DFT results

compound & symmetry & theory & remark & bulk elastic modulus [GPa] & lab value \\
\hline
Cs2MnCoI6 & P-3m1 & PET-OMat-S (machine-learned potential) & - & 9 & - \\
Au2In2SSe3 & C2 & MACE-MPA-0 (machine-learned potential) & doubtful: it relaxed to a cell whose proportions differ from the given one's by over 8% & 19 & - \\
YH2F & P4/mmm & vdW-DF-C09 & - & 48 & - \\
TaSnC2 & P-4m2 & MACE-MPA-0 (machine-learned potential) & - & 114 & - \\
Sr2AlNbO6 & P4/mmm & DFT (PBEsol) & - & 177 & - \\
rutile HfO2 & P4_2/mnm & DFT (PBEsol) & - & 227 & HfO2 (PbCl2 type, Pnma): bulk modulus = 340 GPa \\
Ga4As3Sb & Pmm2 & DFT (PBEsol) & - & 63 & - \\
Al2PAs & P3m1 & PET-OMat-S+D3(BJ) (machine-learned potential) & - & 80 & - \\
Pb4BeS4Se & Cm & PET-OMat-S (machine-learned potential) & - & 25 & - \\
Lu3ZrS4 & Pm-3m & SevenNet-0 (machine-learned potential) & - & 122 & - \\
Ga2AlAs3 & I-4m2 & vdW-DF-cx & - & 67 & - \\
TiNb2CN2 & I4mm & MACE-MPA-0 (machine-learned potential) & - & 288 & - \\